First-principles data

According to r2SCAN, the N_O defect in amorphous InGaZnO$_{4}$ (O site, originally CN = 3 with r(O–In) = 2.05, 2.06, 2.12 Å) (remark: a learned potential made the glass; not checked against measurements, and a related check on crystals missed; one site in one model) has a ΔE$_{rxn}$ of O vacancy filling (½N$_{2}$ reference, charge 0 → -1, E$_{F}$ = E$_{C}$, negative when favored) of 0.84 eV and a ΔE$_{rxn}$ of O vacancy filling (½N$_{2}$ reference, charge +2 → -1, E$_{F}$ = E$_{C}$, negative when favored) of 1.27 eV.